Formula & Symmetry & Method & Remark & Calculated bandgap energy [eV] \\
\hline
DySbTe3 & R3m & HSE06 & 4f levels left out & 1.1 \\